Q: What does r²SCAN give for WMn<sub>2</sub>B<sub>4</sub> [Immm]?
A: The B–B nearest-neighbor distance is 1.79 angstrom, the first-neighbor distance r(Mn–B) is 2.14 angstrom and the first-neighbor distance r(W–B) is 2.34 angstrom.

Q: What does r²SCAN give for Sc<sub>2</sub>CrRh<sub>5</sub>B<sub>2</sub> [P4/mbm]?
A: The first-neighbor distance r(Rh–B) is 2.16 angstrom, the first-neighbor distance r(Cr–Rh) is 2.64 angstrom and the first-neighbor distance r(Sc–B) is 2.64 angstrom.

Q: What does r²SCAN give for Y<sub>2</sub>Au<sub>2</sub>Sn [P4<sub>2</sub>/mnm]?
A: The Au–Au nearest-neighbor distance is 2.83 angstrom, the first-neighbor distance r(Y–Au) is 2.92 angstrom and the first-neighbor distance r(Au–Sn) is 3.10 angstrom.

Q: What does r²SCAN give for RbIrWO<sub>6</sub> [Imma]?
A: The first-neighbor distance r(W–O) is 1.89 angstrom, the first-neighbor distance r(Ir–O) is 1.92 angstrom and the first-neighbor distance r(Rb–O) is 3.03 angstrom.

Task: estimate the r2SCAN+rVV10 result for C<sub>15</sub>H<sub>10</sub>N<sub>2</sub>O [P-1].
Answer: first-neighbor distance r(C–H) 1.08 angstrom, first-neighbor distance r(C–N) 1.16 angstrom, first-neighbor distance r(C–O) 1.34 angstrom and C–C nearest-neighbor distance 1.38 angstrom

Q: What does r²SCAN give for Pd12AgB4 [Im-3]?
A: The first-neighbor distance r(Pd–B) is 2.10 angstrom and the first-neighbor distance r(Pd–Ag) is 2.85 angstrom.

Task: estimate the r²SCAN result for tetragonal Mo<sub>5</sub>Si<sub>3</sub> [I4/mcm].
Answer: Mo–Mo nearest-neighbor distance 2.45 angstrom, Si–Si nearest-neighbor distance 2.45 angstrom and first-neighbor distance r(Mo–Si) 2.53 angstrom

Q: What does r²SCAN give for Ca<sub>3</sub>Ag<sub>2</sub>Au [P4/mmm]?
A: The first-neighbor distance r(Ca–Au) is 3.12 angstrom and the first-neighbor distance r(Ca–Ag) is 3.18 angstrom.

Q: What does r2SCAN+U give for CaMn<sub>4</sub>O<sub>6</sub> [P2<sub>1</sub>]?
A: The first-neighbor distance r(Mn–O) is 1.86 angstrom and the first-neighbor distance r(Ca–O) is 2.26 angstrom.

Q: What does r²SCAN give for CaLaAuSn [F-43m]?
A: The first-neighbor distance r(Ca–Au) is 3.31 angstrom, the first-neighbor distance r(Ca–Sn) is 3.31 angstrom and the first-neighbor distance r(La–Au) is 3.31 angstrom.

Task: estimate the r²SCAN result for TiIrAl<sub>5</sub> [P4/mmm].
Answer: first-neighbor distance r(Ir–Al) 2.49 angstrom, Al–Al nearest-neighbor distance 2.76 angstrom and first-neighbor distance r(Ti–Al) 2.82 angstrom

Q: What does r²SCAN give for scheelite LiErF<sub>4</sub>?
A: The first-neighbor distance r(Li–F) is 1.88 angstrom and the first-neighbor distance r(Er–F) is 2.21 angstrom.

Task: estimate the r²SCAN result for Sr2ZnBiN [P4/mmm].
Answer: first-neighbor distance r(Zn–N) 2.00 angstrom, first-neighbor distance r(Sr–N) 2.75 angstrom and first-neighbor distance r(Sr–Bi) 3.40 angstrom

Task: estimate the r²SCAN result for Co<sub>4</sub>PtAl<sub>5</sub> [P4/mmm].
Answer: first-neighbor distance r(Co–Al) 2.44 angstrom and first-neighbor distance r(Pt–Al) 2.64 angstrom

Task: estimate the r²SCAN result for La<sub>5</sub>Mg<sub>4</sub>Ag [P4/mmm].
Answer: first-neighbor distance r(La–Ag) 3.33 angstrom and first-neighbor distance r(La–Mg) 3.41 angstrom

Q: What does r²SCAN give for Ba<sub>3</sub>Ag<sub>3</sub>Sn<sub>8</sub> [C2/m]?
A: The first-neighbor distance r(Ag–Sn) is 2.86 angstrom, the Sn–Sn nearest-neighbor distance is 3.03 angstrom and the first-neighbor distance r(Ba–Sn) is 3.51 angstrom.

Q: What does r²SCAN give for Zr<sub>4</sub>In<sub>5</sub>Ga<sub>2</sub> [P2/m]?
A: The Ga–Ga nearest-neighbor distance is 2.61 angstrom, the first-neighbor distance r(In–Ga) is 2.84 angstrom, the first-neighbor distance r(Zr–Ga) is 2.88 angstrom and the In–In nearest-neighbor distance is 2.96 angstrom.

Q: What does r²SCAN give for K<sub>2</sub>CdNp<sub>3</sub>O<sub>12</sub> [C2/m]?
A: The first-neighbor distance r(Np–O) is 1.87 angstrom, the first-neighbor distance r(Cd–O) is 2.25 angstrom and the first-neighbor distance r(K–O) is 2.85 angstrom.

Q: What does r²SCAN give for BaPtSbO<sub>6</sub> [P312]?
A: The first-neighbor distance r(Pt–O) is 1.98 angstrom, the first-neighbor distance r(Sb–O) is 2.00 angstrom and the first-neighbor distance r(Ba–O) is 2.69 angstrom.

Q: What does r²SCAN give for La3Fe2C6 [P21/m]?
A: The C–C nearest-neighbor distance is 1.34 angstrom, the first-neighbor distance r(Fe–C) is 1.77 angstrom and the first-neighbor distance r(La–C) is 2.55 angstrom.

Task: estimate the r²SCAN result for IrCuGe<sub>4</sub> [I4/mcm].
Answer: Ge–Ge nearest-neighbor distance 2.55 angstrom and first-neighbor distance r(Ir–Cu) 2.58 angstrom

Task: estimate the r²SCAN result for Ba<sub>4</sub>SnSb [I4<sub>1</sub>/amd].
Answer: first-neighbor distance r(Ba–Sn) 3.60 angstrom and first-neighbor distance r(Ba–Sb) 3.62 angstrom

Q: What does r2SCAN+rVV10 give for CrTeBr [P3m1]?
A: The first-neighbor distance r(Cr–Br) is 2.65 angstrom and the first-neighbor distance r(Cr–Te) is 2.68 angstrom.

Q: What does r²SCAN give for LiGeBS<sub>4</sub> [I-4]?
A: The first-neighbor distance r(B–S) is 1.93 angstrom, the first-neighbor distance r(Ge–S) is 2.24 angstrom and the first-neighbor distance r(Li–S) is 2.43 angstrom.

Q: What does r²SCAN give for La<sub>5</sub>YN<sub>5</sub> [C2/m]?
A: The first-neighbor distance r(Y–N) is 2.48 angstrom and the first-neighbor distance r(La–N) is 2.50 angstrom.

Q: What does r2SCAN+rVV10 give for YInS<sub>2</sub> [R3m]?
A: The first-neighbor distance r(Y–S) is 2.72 angstrom and the first-neighbor distance r(In–S) is 3.11 angstrom.

Task: estimate the r2SCAN+rVV10 result for In2GaSe4 [I-42m].
Answer: first-neighbor distance r(Ga–Se) 2.41 angstrom and first-neighbor distance r(In–Se) 2.68 angstrom

Q: What does r²SCAN give for Mg<sub>3</sub>Rh<sub>2</sub>CuIn<sub>3</sub> [P-62m]?
A: The first-neighbor distance r(Cu–In) is 2.70 angstrom, the first-neighbor distance r(Rh–In) is 2.74 angstrom and the first-neighbor distance r(Mg–Rh) is 2.85 angstrom.

Task: estimate the r²SCAN result for BaNpTiO<sub>6</sub> [P-31c].
Answer: first-neighbor distance r(Ti–O) 1.97 angstrom, first-neighbor distance r(Np–O) 2.06 angstrom and first-neighbor distance r(Ba–O) 2.71 angstrom

Q: What does r²SCAN give for Ca<sub>2</sub>RhIrSn<sub>4</sub> [Amm2]?
A: The first-neighbor distance r(Rh–Sn) is 2.72 angstrom, the first-neighbor distance r(Ir–Sn) is 2.74 angstrom, the first-neighbor distance r(Ca–Rh) is 3.01 angstrom and the first-neighbor distance r(Ca–Ir) is 3.03 angstrom.

Q: What does r²SCAN give for Tl<sub>4</sub>P<sub>2</sub>O<sub>7</sub> [C2/c]?
A: The first-neighbor distance r(P–O) is 1.51 angstrom and the first-neighbor distance r(Tl–O) is 2.54 angstrom.

Task: estimate the r²SCAN result for CuSbOS [P4/nmm].
Answer: first-neighbor distance r(Sb–O) 2.25 angstrom and first-neighbor distance r(Cu–S) 2.39 angstrom